cubic BaEuInNbO6 [F-43m, No. 216] by HSE06 -> calculated Eg 2.8 eV
monoclinic Na3Mn2CrSe6 [C2/m, No. 12] by HSE06 -> calculated Eg 0.0 eV
tetragonal RbPaSeS2 [P4/mmm, No. 123] by HSE06 -> calculated Eg 1.9 eV
rhombohedral Li6WO6 [R-3, No. 148] by HSE06 -> calculated Eg 5.0 eV
cubic In7AlP8 [F-43m, No. 216] by HSE06 -> calculated Eg 1.7 eV
orthorhombic HfWO4 [Cmmm, No. 65] by GW (G0W0@HSE06) -> calculated Eg 1.4 eV
KSbS3 [P21] by HSE06 -> calculated Eg 2.5 eV
orthorhombic InWO4 [Cmmm, No. 65] by HSE06 -> calculated Eg 1.9 eV
monoclinic Cs2HgH2Br6 [C2/m, No. 12] by HSE06 -> calculated Eg 2.6 eV
monoclinic C3H2AgN3O2 [P21/c, No. 14] by HSE06 -> calculated Eg 2.7 eV
tetragonal Y2RhIr [P4/mmm, No. 123] by r²SCAN -> calculated Eg 0.0 eV
monoclinic SrV2TeO8 [C2/m, No. 12] by HSE06 -> calculated Eg 2.6 eV
monoclinic CsRb(IO3)2 [Pm, No. 6] by HSE06 -> calculated Eg 4.1 eV
orthorhombic LaIrAl [Pbcm, No. 57] by r²SCAN -> calculated Eg 0.0 eV
trigonal Mo3Te2Se2S2 [P3m1, No. 156] by HSE06 -> calculated Eg 0.0 eV
monoclinic Pa2I8Cl [C2/m, No. 12] by HSE06 -> calculated Eg 0.8 eV
monoclinic Bi6FeP2O14F2 [C2/c, No. 15] by HSE06 -> calculated Eg 2.0 eV
Tb5Si3B [P63/mcm] by r²SCAN (remark: 4f levels left out) -> calculated Eg 0.0 eV
orthorhombic PmScS3 [Pnma, No. 62] by HSE06 (remark: 4f levels left out) -> calculated Eg 2.9 eV
monoclinic Cm(CO3)2 [Cc, No. 9] by r²SCAN -> calculated Eg 0.1 eV
orthorhombic MoCrNi6 [Fmmm, No. 69] by r²SCAN -> calculated Eg 0.0 eV
TlCu2(SeO3)2 [P-1] by r²SCAN -> calculated Eg 0.0 eV
hexagonal Ho7Rh3 [P63mc, No. 186] by r²SCAN (remark: 4f levels left out) -> calculated Eg 0.0 eV
tetragonal Rb2LaNb2O7Cl [P4/mmm, No. 123] by HSE06 -> calculated Eg 2.9 eV